Calculated properties

GaN (P63mc), substitutional Se on the N site at the (11-20) prismatic stacking fault, displacement vector 1/2[1-101], charge state +1
functional: HSE06 on r2SCAN geometries
remark: not checked against measurements
E_seg at the site nearest the fault plane, negative for binding: -0.455 eV

bare (111) slab of bixbyite-phase Y2O3, C atom (in C2H3O2; bonded to 2 O and C) of reacted acetic acid (split into C2H3O2 (on Y) and H (on O)), areal coverage of 0.52 per square nanometer
functional: HSE06 ΔSCF on r2SCAN+rVV10 geometries
remark: not checked against measurements; other products may be lower; less sure, as electrons probably drifted into a level that the hole pulls down
ΔE_B(C 1s) relative to C coordinated by 2 O and one C in AcOH gas: -1.58 eV

interstitial Li atom in amorphous hydrogenated silicon carbonitride, a-SiCN:H, containing 39 at.% H, total charge 0, sample mean over the set of cells
functional: r2SCAN meta-GGA
remark: the glass is a bond-switching model; charge or spin leaves the guest in some cells
Bader net charge q_B of Li at the initial site of the migration path: 0.89 e
net spin moment at the start of migration: 1 μB
nearest-neighbour distance of Li in the initial state of migration: 1.98 Å
network deformation energy of the glass in the initial configuration of the diffusion hop: 2.62 eV

bare W(110) slab, reaction Mo(NtBu)2(NMe2)2 → Mo(NtBu)(NMe2)2* + NtBu* (Mo(NtBu)2(NMe2)2 = bis(tert-butylimido)bis(dimethylamido)molybdenum) at a full inhibitor layer of butanethiol (bound by BuSH → C4H9* + S* + ½ H2; 2.7 per nm²), slab cell with a surface area of 1.48 nm²
functional: r2SCAN+rVV10
remark: not checked against measurements; the inhibitors move aside, over an unknown barrier
ΔE_rxn (separated reactants → adsorbed products): 1.09 eV